Calculations on La₃RuSb (Pm-3m) with r²SCAN yield a mass per unit volume of 6.669 g/cm^3, an avg. NN distance r_NN of 2.935 angstrom, an a of 5.420 angstrom and an average Ru-site bond length (6 nearest neighbors) of 2.710 angstrom.